Simulation summary

- initially bare Al(110), after adsorbing 8.9 I per nm², 0.90 nm² cell: r2SCAN+rVV10 (remark: a rebuilt layer, which a real surface needn't reach) average Bader charge before modification on lifted surface Al bonded to 4 added I -0.07 e, average Bader atomic charge after the modification, for lifted surface Al bonded to 4 of the added I 2.20 e
- previously adsorbate-free (101̄0) face of AlN loaded with 4.3 HCl per square nanometer, surface unit cell of 0.93 nm²: r2SCAN+rVV10 average Bader charge, before surface modification, on surface N atoms that receive 1 added H -2.42 e, mean net atomic charge (Bader) after modification, surface N with 1 added H neighbours -2.09 e, avg. N-Al back bond length, surface before modification, intact bonds, surface N with 1 added H 1.804 Å, avg. N-Al back bond length, modified surface, intact bonds, surface N with 1 added H 1.881 Å
- a rearranged form of hydroxylated hexagonal La2O3(0001), with OH, after replacing 7.5 OH per nm² by F, 1.20 nm² cell: r2SCAN+rVV10 average Bader charge, before surface modification, on surface La atoms that receive 2 added F 2.15 e, mean net atomic charge (Bader) after modification, surface La with 2 added F neighbours 2.18 e, avg. La-O back bond length, surface before modification, intact bonds, surface La with 2 added F 2.486 Å, avg. La-O back bond length, modified surface, intact bonds, surface La with 2 added F 2.481 Å
- previously adsorbate-free (110) face of InP loaded with 4.1 HBr per square nanometer, surface unit cell of 1.47 nm²: r2SCAN+rVV10 average Bader charge, before surface modification, on surface P atoms that receive 1 added H -0.83 e, mean net atomic charge (Bader) after modification, surface P with 1 added H neighbours -0.14 e, avg. P-In back bond length, surface before modification, intact bonds, surface P with 1 added H 2.528 Å, avg. P-In back bond length, modified surface, intact bonds, surface P with 1 added H 2.545 Å
- fluorinated monoclinic ZrO2(001), with 7.5 bridging F per nm², after adsorbing 3.7 HF per nm², 1.07 nm² cell: r2SCAN+rVV10 average Bader charge, before surface modification, on surface Zr atoms that receive 1 added F 2.69 e, mean net atomic charge (Bader) after modification, surface Zr with 1 added F neighbours 2.77 e, pre-modification mean length of intact back-bonds to F and O at surface Zr sites that receive 1 added F 2.087 Å, avg. length of intact Zr–F/Zr–O back bonds, after modification, surface Zr with 1 added F 2.168 Å
- initially bare (110)-oriented rutile TiO₂ after a surface uptake of 0.9 × 10¹⁴ HBr/cm², surface unit cell of 1.15 nm²: r2SCAN+rVV10 (remark: sensitive to the slab's thickness) average Bader charge, before surface modification, on surface O atoms that receive 1 added H -1.04 e, mean net atomic charge (Bader) after modification, surface O with 1 added H neighbours -1.24 e, avg. O-Ti back bond length, surface before modification, intact bonds, surface O with 1 added H 1.818 Å, avg. O-Ti back bond length, modified surface, intact bonds, surface O with 1 added H 2.003 Å
- (0001) surface of GaN, three quarters of its topmost gallium atoms capped by OH and the remainder by H₂O, following adsorption of 1.0 HCl per square nanometer, surface unit cell of 1.05 nm²: r2SCAN+rVV10 (remark: the polar slab has an unscreened field; the starting surface has a lower form) average Bader charge before modification on lifted surface O bonded to 1 added H -1.25 e, average Bader atomic charge after the modification, for lifted surface O bonded to 1 of the added H -1.23 e
- Cl/GaAs(110) with 3.0 Cl atoms nm⁻² adsorbed on the originally clean surface, surface unit cell of 1.35 nm²: r2SCAN+rVV10 (remark: a rebuilt layer, which a real surface needn't reach) average Bader charge, before surface modification, on surface Ga atoms that receive 1 added Cl 0.69 e, mean net atomic charge (Bader) after modification, surface Ga with 1 added Cl neighbours 0.90 e, avg. Ga-As back bond length, surface before modification, intact bonds, surface Ga with 1 added Cl 2.431 Å, avg. Ga-As back bond length, modified surface, intact bonds, surface Ga with 1 added Cl 2.502 Å